{"compound": "YScAl6", "space_group": "P-6m2", "method": "r2SCAN+SOC", "near-Fermi-level density of states (DOS, window half-width ≈ 0.2 eV) [states/eV per atom]": 0.348}
{"compound": "NiZn2Al6", "space_group": "P-62m, #189", "method": "GGA-PBEsol", "near-Fermi-level density of states (DOS, window half-width ≈ 0.2 eV) [states/eV per atom]": 0.301}
{"compound": "2H-NbS2", "space_group": "P63/mmc", "system": "+2.25% shear strain between [1-100] and [0001]", "method": "LAK", "near-Fermi-level density of states (DOS, window half-width ≈ 0.2 eV) [states/eV per atom]": 0.893}
{"compound": "HfV2SiC4", "space_group": "P3m1", "method": "WC", "near-Fermi-level density of states (DOS, window half-width ≈ 0.2 eV) [states/eV per atom]": 0.461}
{"compound": "Ba3MgO", "space_group": "Pm-3m", "system": "+2% biaxial strain in the (001) plane, other dimensions held", "method": "LDA", "near-Fermi-level density of states (DOS, window half-width ≈ 0.2 eV) [states/eV per atom]": 1.033, "strain energy [meV per atom]": 5.561, "average in-plane stress (σxx + σyy)/2 (tensile > 0) [GPa]": 1.340}
{"compound": "NaCl-type InAs", "system": "-1.5% uniaxial strain along [110]", "method": "r²SCAN", "near-Fermi-level density of states (DOS, window half-width ≈ 0.2 eV) [states/eV per atom]": 0.532, "mean magnitude of the group velocity on the Fermi surface [10⁵ m/s]": 7.945, "strain energy [meV per atom]": 1.460, "σ_uniaxial (tensile > 0) [GPa]": -1.387}
{"compound": "EuAgBi", "space_group": "P63mc, #186", "method": "LDA (VWN)", "near-Fermi-level density of states (DOS, window half-width ≈ 0.2 eV) [states/eV per atom]": 0.896, "degree of spin polarisation around EF [%]": 95.63, "largest local spin magnetic moment μ_spin [Bohr magnetons]": 6.793}
{"compound": "1T-VSe2", "system": "+2% uniaxial strain along [0001], other dimensions held", "method": "MGGAC", "near-Fermi-level density of states (DOS, window half-width ≈ 0.2 eV) [states/eV per atom]": 0.519, "mean magnitude of the group velocity on the Fermi surface [10⁵ m/s]": 1.944, "degree of spin polarisation around EF [%]": 84.86, "largest local spin magnetic moment μ_spin [Bohr magnetons]": 1.387}
{"compound": "CaAuZn2Si", "space_group": "I4mm, #107", "system": "-1.2% uniaxial strain along [100]", "method": "GGA-PBEsol", "near-Fermi-level density of states (DOS, window half-width ≈ 0.2 eV) [states/eV per atom]": 0.320, "strain energy [meV per atom]": 0.956, "σ_uniaxial (tensile > 0) [GPa]": -1.264}
{"compound": "RhPdCu6", "space_group": "P4/mmm, #123", "method": "HISS", "remark": "doubtful", "near-Fermi-level density of states (DOS, window half-width ≈ 0.2 eV) [states/eV per atom]": 0.302}
{"compound": "Ca3AuAl3Ge2", "space_group": "P-62m", "method": "AM05", "near-Fermi-level density of states (DOS, window half-width ≈ 0.2 eV) [states/eV per atom]": 0.191}
{"compound": "PdGeSe4", "space_group": "P2/m, #10", "method": "LDA+SOC", "near-Fermi-level density of states (DOS, window half-width ≈ 0.2 eV) [states/eV per atom]": 0.229}